DFT results

Crystal & Symmetry & System & Method & Remark & Result \\
\hline
Hf2IrPd & Cmcm & - & PET-OMat-S (machine-learned potential) & without LO-TO splitting & highest zone-center phonon 171 cm-1 \\
Na$_{3}$AsS$_{4}$ (sodium thioarsenate) & No. 31 & - & r²SCAN & - & formation energy -0.89 eV/atom \\
Cd$_{5}$SSe$_{3}$Te & No. 160 & (11$\bar{2}$0) facet, 8.6 Å film & PBEsol & - & surface energy 0.30 J/m2 \\
Ni8Ga2Sb & C2/m & - & PET-OMat-S (machine-learned potential) & - & volume 12.1 Å³/atom \\
CaPd$_{4}$Au$_{8}$ & No. 12 & neutral O interstitial, 26-atom cell & PBEsol & doubtful & density of states within about 0.4 eV of the Fermi level 0.404 states/eV per atom \\
Fe$_{4}$Al$_{3}$ & - & (001) surface slab, about 10 Å thick ({100} on the underlying cubic axes), with Ga for the outermost Al & PBEsol & - & mean distance to the nearest neighbour 2.461 Å; height between the outermost atoms 8.053 Å; distance from a replaced site to the nearest atom of the rest of the film 2.463 Å \\
NpNi2Ge2 & I4/mmm & (100) surface, 6.0 Å film & PBEsol & not the ground state; doubtful & magnetic moment 0.82 μB/atom \\
Ti$_{2}$Al$_{3}$ & No. 139 & (100) facet, 4.2 Å film & HSE06 & - & work function 3.68 eV \\
Na2HSI & P21/m & P substituting for S, 1 in 8 & RS-DDH & - & calculated gap between filled and empty levels 2.799 eV; net spin moment of the cell 1 μB \\
Zr$_{2}$PdSe$_{6}$ & No. 12 & (100) facet, 9.9 Å film & HSE06 & - & calculated band gap 0.16 eV \\
Y8As3Te4Se & R-3m & neutral Y interstitial, 32-atom cell, from the pure elements & r²SCAN & - & formation energy 4.87 eV \\
ZrCo$_{4}$Au & No. 216 & - & WC & - & density of states within about 0.4 eV of the Fermi level 1.280 states/eV per atom; spin polarisation near the Fermi level -65.39 %; largest spin moment on one atom 1.325 μB \\